compound, case, method, remark, "⟨E⟩ over all O sites minus E of the most stable configuration found, charge state +1 [eV]", "standard deviation of the energy over all O sites, charge +1 [eV]"
H interstitial in an amorphous In-Sn mixed oxide (In:Sn = 9:1 by moles of metal), independent structural model 1 with 153 atoms, r2SCAN meta-GGA, a learned potential made the glass; not checked against measurements, 0.86, 0.38
interstitial hydrogen in amorphous indium tin zinc oxide (In:Sn:Zn = 4:1:1), independent structural model 1 with 150 atoms, r2SCAN meta-GGA, a learned potential made the glass; not checked against measurements, 0.77, 0.37
interstitial H in amorphous In-Si oxide (In:Si = 5:1), 155-atom sample no. 4, r2SCAN meta-GGA, a learned potential made the glass; not checked against measurements, 0.98, 0.42
H interstitial in an amorphous In-Hf mixed oxide (In:Hf = 5:1 by moles of metal), independent structural model 2 with 155 atoms, r2SCAN meta-GGA, a learned potential made the glass; not checked against measurements, 0.70, 0.36